{"formula": "SiGe", "sg": "Pmma, no. 51", "case": "ε_biax = -1.5% in the (001) plane, all other strains zero", "xc": "GFN1-xTB (tight binding)", "energy relative to the unstrained cell [meV/atom]": 6.007, "mean in-plane stress, positive in tension [GPa]": -2.861}